Calculated properties

When the (11-20) surface of SrAl₂Si₂ (strontium aluminum silicide) in P-3m1 (12.5 Å thick layer) is calculated with PBEsol, the EA is 3.52 eV.
When the LaCuOSe(100) surface in P4/nmm (8.1 Å thick layer) is calculated with PBE, the surface energy is 0.64 J m⁻².
When VC (vanadium carbide) in P-6m2 is calculated with r²SCAN, the DOS within ~0.2 eV of EF is 0.355 states/eV per atom, the Fermi-surface average of vF is 3.795 10⁵ m/s, the electron spin polarization in an energy window around EF is 5.34 % and the maximum spin magnetic moment on a single atom is 0.766 μ_B.
When the B1 LiCl(110) surface (3.6 Å thick layer) is calculated with PBEsol, the ionization energy is 6.99 eV.
When CeHfO4 in P4/mmm is calculated with PBEsol (remark: doubtful: the cell and its end members may not have kept one structure), the mixing enthalpy with respect to Fm-3m CeO₂ and Fm-3m HfO₂ is 59.20 meV/atom.
We ran PBE on Ba₃Ti₂NbO₉ (barium titanium niobium oxide) in P-3m1 and found that its crystallographic density Dx is 6.121 g/cm^3, its average distance from each atom to its closest neighbor is 2.190 Å, its unit cell dimension a is 5.752 Å, its cell length c is 7.049 Å, its average distance from Ti to its 6 nearest neighbors is 2.035 Å and its average distance from Nb to its 6 nearest neighbors is 2.033 Å.
When the (100) surface of CsRbO2 in Imm2 (8.4 Å film) is calculated with PBE+D3, the theoretical electronic band gap is 0.94 eV.
When a neutral Ge antisite on the Sn site (next to 3 C and 1 Ge) in ordered SnSi₁.₅Ge₀.₅C₂ in Cm (30-atom supercell, referenced to the pure elements) is calculated with AM05 (remark: doubtful: it includes the strain energy of another functional's geometry), the formation energy E_f is -0.41 eV.
We ran PBE+D3(BJ) on an isolated sheet of ordered In₀.₅Ga₀.₅Se in P3m1 (2L) (remark: doubtful) and found that its ionization energy is 5.74 eV.
When the ordered In₀.₆Ga₀.₂Al₀.₂P(010) surface in Imm2 (8.1 Å thick layer) is calculated with r²SCAN, the ionization energy is 5.50 eV.
When the (11-20) surface of CoNiCu in P3m1 (4.9 Å film) is calculated with PBEsol, the surface energy is 2.49 J m⁻².
We ran HSE06 on the (010) surface of PdCdO₃ (palladium cadmium oxide) in Cc (21.3 Å thick layer) and found that its theoretical electronic band gap is 0.17 eV.
In the lab, MgO (Fm-3m) shows an electron affinity of 0.85 eV. When the (11-20) surface of wurtzite MgO in P63mc (9.9 Å film) is calculated with r²SCAN, the EA is 2.08 eV.
We ran HSE06@PBE on the neutral Te vacancy (site 2 of 2) in ordered ZnS₀.₂₅Se₀.₂₅Te₀.₅ in P3m1 (calculated in a cell of 32 atoms) and found that its theoretical largest Eg near the Fermi energy is 1.519 eV and its theoretical gap between the highest occupied and lowest unoccupied levels is 1.519 eV.
We ran LDA on the (11-20) surface of LiBiO₃ (lithium bismuth oxide) in R-3c (8.1 Å thick layer) and found that its ionization energy is 7.48 eV.
When MgZnSe2 in P3m1 is calculated with PBEsol, the lowest optical phonon frequency at Γ (imaginary shown as negative) is 50.08 1/cm and the average high-frequency dielectric constant is 5.978.
We ran SevenNet-0 (machine-learned potential) on Y substituting for Mg in MgZn2O3 in Pmm2 (1 in 8) and found that its ΔE_sub is -0.90 eV.
When ScInAl₂O₆ (scandium indium aluminum oxide) in Cm is calculated with PBEsol, the average distance from In to its 4 nearest neighbors is 2.129 Å and the average distance from Sc to its 4 nearest neighbors is 1.938 Å.
We ran WC on the (010) surface of In₂AlAs₃ (indium aluminum arsenide) in Imm2 (12.6 Å thick layer) (remark: doubtful: it includes the strain energy of another functional's geometry) and found that its surface energy is 0.57 J m⁻².
When HfPdBi intermetallic in I4mm is calculated with PBE, the unit cell dimension a is 3.378 Å and the cell length c is 11.72 Å.
When Sn4Se5S3 in Cm is calculated with r²SCAN+D3(BJ), the unit cell dimension a is 13.02 Å, the unit-cell parameter b is 7.527 Å, the cell length c is 6.148 Å, the crystallographic density Dx is 5.322 g/cm^3, the average distance from each atom to its closest neighbor is 2.635 Å and the angle β between the conventional lattice vectors a and c is 90.35 °.
In the lab, Pd (Fm-3m) shows a work function of 5.1 eV (clean surface in vacuum). We ran PBEsol on the hexagonal close-packed Pd(10-10) surface (4.7 Å thick layer) and found that its workfunction is 5.36 eV.
We ran PBE+D3(BJ) on Na₃Ag₂Cl₅ (sodium silver chloride) in Immm and found that its average electron effective mass is 0.36 m0.
We ran r²SCAN+D3(BJ)-ATM on Ga2AsSb in P3m1 and found that its enthalpy of formation is -0.28 eV atom⁻¹.
When GaN (wurtzite, P63mc) is measured, the electron affinity is 4.1 eV (298 K). When the zincblende GaN(110) surface (11.1 Å thick layer) is calculated with PBEsol+D3(BJ), the EA is 4.20 eV.
When the neutral Te vacancy (next to 2 Ti and 1 Zr) in ZrTi₂SnTe₈ (zirconium titanium tin telluride) in P2/m (calculated in a cell of 24 atoms) is calculated with PBE+D3(BJ), the DOS within ~0.4 eV of EF is 0.453 states/eV per atom.
We ran PBEsol on the (111) surface of Al₃Ag intermetallic in Pm-3m (11.6 Å thick layer) and found that its surface energy is 0.77 J m⁻².
We ran BLYP on a (100) slab of NiPt intermetallic (t_film ≈ 9 Å, surface ∥ parent {111}_cubic, outermost Pt → Pd) and found that its DOS within ~0.2 eV of EF is 1.531 states/eV per atom, its electron spin polarization in an energy window around EF is -70.09 % and its maximum spin magnetic moment on a single atom is 0.862 μ_B.
When As₂STe₂ in Cm is calculated with PBEsol, the unit cell dimension a is 13.65 Å, the unit-cell parameter b is 3.871 Å, the cell length c is 9.738 Å, the crystallographic density Dx is 5.663 g/cm^3, the average distance from each atom to its closest neighbor is 2.547 Å and the angle β between the conventional lattice vectors a and c is 95.01 °.
We ran PBEsol on Nb4N5 in I4/m (remark: doubtful: it includes the strain energy of another functional's geometry) and found that its enthalpy of formation is -1.23 eV atom⁻¹.
We ran PBEsol on the (010) surface of AuLiTe₄ (gold lithium telluride) in P2/c (8.8 Å thick layer) and found that its surface energy is 0.28 J m⁻².
When a neutral Se-on-S antisite in In2Ga2SSe3 in P3m1 (32-atom cell) is calculated with r²SCAN+D3(BJ), the theoretical largest Eg near the Fermi energy is 0.933 eV and the theoretical gap between the highest occupied and lowest unoccupied levels is 0.933 eV.